## rock-salt HfC (space group Fm-3m)
r²SCAN+D3 results
formation energy: -1.11 eV/atom
experiment: formation enthalpy = -230.3 kJ/mol (B1, 298 K)